With r²SCAN, we obtain for Ba2Zn4Ga3Al in P-4m2 an Al quadrupolar coupling constant C_Q (absolute value) of 7.41 MHz and a highest Al NQR frequency of 2.22 MHz.

Calculations on Ti2Ni in No. 140 with r²SCAN yield a Ni quadrupolar coupling constant C_Q (absolute value) of 1.19 MHz and a highest Ni NQR frequency of 0.593 MHz.

With r2SCAN+rVV10, we obtain for RbLi2NbS4 in No. 121 a Li quadrupolar coupling constant C_Q (absolute value) of 0.149 MHz, a highest Li NQR frequency of 0.074 MHz, a main component V_zz of the EFG tensor at Nb of -3.81 ×10²¹ V/m², an EFG asymmetry parameter η at the Nb site of 0.00, a Nb quadrupolar coupling constant C_Q (absolute value) of 29.5 MHz and a highest Nb NQR frequency of 4.92 MHz.

With r2SCAN+rVV10, we obtain for Rb2K2ZnBi2 in R-3m a K quadrupolar coupling constant C_Q (absolute value) of 0.765 MHz, a highest K NQR frequency of 0.382 MHz, a main component V_zz of the EFG tensor at Zn of -13.6 ×10²¹ V/m², an EFG asymmetry parameter η at the Zn site of 0.00, a Zn quadrupolar coupling constant C_Q (absolute value) of 40.2 MHz and a highest Zn NQR frequency of 12.1 MHz.

Calculations on NbPd6Bi in No. 123 with r²SCAN yield a Bi quadrupolar coupling constant C_Q (absolute value) of 27.6 MHz and a highest Bi NQR frequency of 4.60 MHz.

Calculations on TaPdTe2 in No. 14 with r2SCAN+rVV10 yield a Ta quadrupolar coupling constant C_Q (absolute value) of 971 MHz and a highest Ta NQR frequency of 201 MHz.

Calculations on CaLa2Mg9 in R-3m with r²SCAN yield a La quadrupolar coupling constant C_Q (absolute value) of 28.0 MHz and a highest La NQR frequency of 6.00 MHz.

Calculations on HfZrNiP in No. 11 with r²SCAN yield a Zr quadrupolar coupling constant C_Q (absolute value) of 11.3 MHz, a highest Zr NQR frequency of 3.33 MHz, a main component V_zz of the EFG tensor at Ni of -3.06 ×10²¹ V/m², an EFG asymmetry parameter η at the Ni site of 0.28, a Ni quadrupolar coupling constant C_Q (absolute value) of 12.0 MHz and a highest Ni NQR frequency of 6.08 MHz.

Calculations on Mg3Ni2Ge in No. 227 with r²SCAN yield a Ni quadrupolar coupling constant C_Q (absolute value) of 11.8 MHz, a highest Ni NQR frequency of 5.92 MHz, a main component V_zz of the EFG tensor at Ge of -9.23 ×10²¹ V/m², an EFG asymmetry parameter η at the Ge site of 0.00, a Ge quadrupolar coupling constant C_Q (absolute value) of 43.7 MHz and a highest Ge NQR frequency of 7.29 MHz.

With r²SCAN, we obtain for Gd2BiAuO6 in No. 2 a Bi quadrupolar coupling constant C_Q (absolute value) of 231 MHz and a highest Bi NQR frequency of 38.3 MHz.

Calculations on Ba3Ru2O9 in No. 167 with r²SCAN yield a Ru quadrupolar coupling constant C_Q (absolute value) of 31.0 MHz and a highest Ru NQR frequency of 9.30 MHz.

Calculations on InZrSe2 in P-3m1 with r2SCAN+rVV10 yield a Zr quadrupolar coupling constant C_Q (absolute value) of 10.6 MHz, a highest Zr NQR frequency of 3.18 MHz, a main component V_zz of the EFG tensor at Se of 5.48 ×10²¹ V/m² and an EFG asymmetry parameter η at the Se site of 0.00.

Calculations on Tl8SI3Cl3 in No. 166 with r2SCAN+rVV10 yield an I quadrupolar coupling constant C_Q (absolute value) of 168 MHz, a highest I NQR frequency of 49.5 MHz, a main component V_zz of the EFG tensor at Cl of -1.90 ×10²¹ V/m², an EFG asymmetry parameter η at the Cl site of 0.76, a Cl quadrupolar coupling constant C_Q (absolute value) of 3.75 MHz and a highest Cl NQR frequency of 2.05 MHz.

Calculations on Rb2TcF6 in No. 164 with r²SCAN yield a Tc quadrupolar coupling constant C_Q (absolute value) of 6.04 MHz, a highest Tc NQR frequency of 1.01 MHz, a main component V_zz of the EFG tensor at F of 10.4 ×10²¹ V/m² and an EFG asymmetry parameter η at the F site of 0.08.

With r²SCAN, we obtain for SRO in No. 11 a Ru quadrupolar coupling constant C_Q (absolute value) of 47.4 MHz and a highest Ru NQR frequency of 14.1 MHz.

With r²SCAN, we obtain for Sr2Pd2In in No. 43 a Pd quadrupolar coupling constant C_Q (absolute value) of 146 MHz, a highest Pd NQR frequency of 40.6 MHz, a main component V_zz of the EFG tensor at In of -7.54 ×10²¹ V/m², an EFG asymmetry parameter η at the In site of 0.17, an In quadrupolar coupling constant C_Q (absolute value) of 141 MHz and a highest In NQR frequency of 23.4 MHz.